Calculated properties

K2MgZrS4 (space group P2/m) was studied in r²SCAN, where its mean bond length at the S site for 3-fold coordination equals 2.619 Å.
NbSn2S4Se2 (space group C2/m) was studied in r2SCAN+D3(BJ), where its mean bond length at the S site for 3-fold coordination equals 2.557 Å.
ZrTiTeSe2S (space group P2/m) was studied in r2SCAN+D3(BJ), where its mean bond length at the S site for 3-fold coordination equals 2.472 Å and its mean bond length at the Te site for 3-fold coordination equals 2.873 Å.
Within r²SCAN, Mo3PtSe3STe4 (space group Cm) is found to have a mean bond length at the S site for 3-fold coordination of 2.391 Å and a mean bond length at the Se site for 3-fold coordination of 2.501 Å.
Cs3La3TeS5 (space group Cm) was studied in HSE06, where its mean bond length at the S site for 3-fold coordination equals 2.921 Å and its mean bond length at the Te site for 3-fold coordination equals 3.244 Å.
Within HSE06+D3, Bi8Te9S3 (space group Pm) is found to have a mean bond length at the S site for 3-fold coordination of 2.723 Å and a mean bond length at the Te site for 3-fold coordination of 3.104 Å.
PtNi2Te3SeS2 (space group P1) was studied in r2SCAN+rVV10, where its mean bond length at the S site for 3-fold coordination equals 2.383 Å.
Th2Tl2Au2Se5S (space group Amm2) was studied in PBEsol, where its mean bond length at the S site for 3-fold coordination equals 2.640 Å.
Within r2SCAN+D3(BJ), TiSn2TaS8 (space group P2/m) is found to have a mean bond length at the S site for 3-fold coordination of 2.517 Å.
Bi8S9O3 (space group P1) was studied in PBEsol, where its mean bond length at the S site for 3-fold coordination equals 2.791 Å.
Ni2CuS6 (space group C2/m) was studied in r2SCAN+D3(BJ), where its mean bond length at the S site for 3-fold coordination equals 2.241 Å.
Within rVV10, FeNb2Te3S3 (space group Cm) is found to have a mean bond length at the S site for 3-fold coordination of 2.472 Å and a mean bond length at the Te site for 3-fold coordination of 2.835 Å.